Simulation summary

According to r2SCAN meta-GGA, Y₃Mg₂Ag [#123] has an yttrium 4d occupation number per atom of 2.3, a band center ε_4d − EF of occupied Y states of -1.31 eV, a silver 4d occupation number per atom of 9.7 and a band center ε_4d − EF of occupied Ag states of -5.19 eV. At the r2SCAN meta-GGA level, Au₂Zn₂Sb [#139] shows a L* of 86, a CIE 1976 a* coordinate of 0.00, a b* value of 2 and a chroma (C*ab) of 2. According to r2SCAN meta-GGA, NaCu₂AcF₈ [#97] has an average volume per atom of 14 Å³ per atom. According to r2SCAN+rVV10, C₁₂H₁₆N₂O₂S [#2] has an avg. Bader charge (C) of 0.03 e, an avg. Bader charge (H) of 0.07 e, an avg. Bader charge (O) of -1.39 e, an avg. Bader charge (N) of -0.92 e and an avg. Bader charge (S) of 3.13 e. At the r2SCAN+U level, Gd₂Mo₂O₇ [#88] shows a mn* parallel to the (001) plane of 1.5 m₀ and an effective electron mass in the c direction of 2.4 m₀. According to r2SCAN+rVV10, Li₅CeTe₄ [#71] has an occupied Te 5p band centre relative to the VBM of -2.35 eV. At the r2SCAN+U level, Li₄PbCu₃F₁₂ [#204] shows a first-neighbor distance r(Cu–F) of 1.91 Å, a first-neighbor distance r(Li–F) of 2.00 Å and a first-neighbor distance r(Pb–F) of 2.67 Å. According to r2SCAN meta-GGA, Zr₂RuAl₃ [#166] has a L* of 78, a CIE 1976 a* coordinate of 2, a b* value of 5 and a chroma (C*ab) of 6. According to r2SCAN shifted to the HSE06 gap, LiAsTeO₆ [#163] has an optical absorption edge at 1 μm⁻¹ (direct transitions only) of 5.04 eV, a calculated E_onset − Eg of 0.34 eV, an optical absorption edge at 10 μm⁻¹ (direct transitions only) of 5.81 eV, a direct optical absorption coefficient α at λ = 589 nm of 0.00 per μm and a maximum theoretical PV efficiency for a 0.5-micrometer-thick absorber (direct absorption only) of 0.0 %. According to r2SCAN meta-GGA, Ba₄Ge₅Si₂ [#10] (remark: metallic, and in good metals electrons carry most of the heat) has a Pugh's ductility index (B/G) of 1.47, a longitudinal elastic wave velocity (vl) of 4.03 km s⁻¹, a shear-wave speed cs of 2.41 km s⁻¹, an average sound speed v_avg of 2.67 km s⁻¹, a ΘD of 261 K and a theoretical minimum κL of 0.53 W m-1 K-1. At the r2SCAN meta-GGA level, Mg₂Ag₅Ga₄ [#71] shows a Fermi-level density of states of 0.28 per eV per atom. At the r2SCAN meta-GGA level, YPd₄Zn₂Al [#166] shows a wavelength of the dip in reflectivity of 400 nm and a reflectivity at the dip of 35 %.